Simulation summary

Task: estimate the transition-state theory on rev-vdW-DF2//r2SCAN+rVV10 result for the reaction SiMe2(nOct)(NMe2) → SiMe2(nOct)* + NMe2* (SiMe2(nOct)(NMe2) = (dimethylamino)dimethyl(octyl)silane) on amorphous HfO2 with 6.7 OH per nm² (2.39 nm² cell, gas at 10 Pa) (remark: this method missed its lab check on sticking probabilities; includes a rearrangement of the surface; one patch of a glass that a learned potential made; with estimated vibrations).
Answer: log10 of the rate constant of the reaction from the adsorbed state in s⁻¹ (250 °C) -5.8